Simulation summary

With optB88-vdW, we obtain for selenium on the tellurium site (3-fold site) in S2 Sb2 Sn1 Te2 (R3m, #160) (substitution level 1/8) (remark: doubtful: it includes the strain energy of another functional's geometry) a substitutional energy of -0.11 eV.

Calculations on Ge6 Nb1 Ta2(001) surface (C222, #21) (film thickness 20.3 Å) with PET-OMAD-S (machine-learned potential) yield a surface energy σ of 1.75 J/m².

With GGA-PBEsol, we obtain for Li1 Nb1 O3(001) surface (C2/c, #15) (film thickness 19.6 Å) a surface energy σ of 2.27 J/m².

Calculations on wurtzite InN(11-20) surface (film thickness 7.1 Å) with HSE yield a computed VBM–CBM gap of 1.30 eV. In experiments on bulk InN (P63mc), the band gap is 0.7 eV (300 K, direct).

With r²SCAN+D3(BJ)-ATM, we obtain for a neutral tin-site vacancy in Ge1 O4 Sn1 (P2/c, #13) (24-atom cell, chemical potentials of the pure elements) (remark: doubtful: it includes the strain energy of another functional's geometry) a defect formation enthalpy ΔH_f of 11.89 eV.

Calculations on the (11-20) surface of MoN (P63/mmc) (7.1 Å film) with LDA yield a work function Φ of 4.33 eV. In the lab, MoN (phase not stated) shows a work function of 5.33 eV (capacitor top electrode material).

With HSE, we obtain for a sheet of gray As (R-3m) (1 layer) an ionization potential (IP) of 5.72 eV.

Calculations on neutral gallium on the aluminum site in Al1 Ga1 P1 Sb1 (R3m, #160) (28-atom cell, chemical potentials of the pure elements) with GGA-PBE yield a defect formation enthalpy ΔH_f of 0.09 eV.

Calculations on a sheet of In2SeS (P-3m1) (4 layers) with HSE06@PBE yield a computed minimum direct energy gap of 1.495 eV.

With GGA-PBE, we obtain for Ir1 Ni1 Si2 (Pmc2_1, #26) (remark: without LO-TO splitting) a maximum zone-center phonon frequency (no LO-TO splitting) of 424 1/cm.

With GFN1-xTB (tight binding), we obtain for Si3Ge5 (P-43m) an average volume per atom of 23.4 Å³/atom.

Calculations on spinel Co2CuS4 with r²SCAN yield a near-Fermi-level density of states (DOS, window half-width ≈ 0.4 eV) of 0.462 states/eV per atom and an energy relative to the composition-weighted average of Co3S4 and Cu3S4 in their Fd-3m forms of -170.2 meV atom⁻¹.

With WC, we obtain for a sheet of NbSSe (R3m) (1 layer) a near-Fermi-level density of states (DOS, window half-width ≈ 0.2 eV) of 0.903 states/eV per atom.

With PBE+D3(BJ), we obtain for BiSbSeTe2 (R3m) a cell length a of 4.246 angstrom and a c lattice constant of 29.65 angstrom.

With PET-MAD-S 1.6 (machine-learned potential), we obtain for Sb substituting for Ir in RuIrO4 (Cmmm) (1 in 4) a substitutional energy of -1.15 eV.

Calculations on TiVS2 (Pmc21) with PET-MAD-S 1.6 (machine-learned potential) yield an average volume per atom of 14.5 Å³/atom.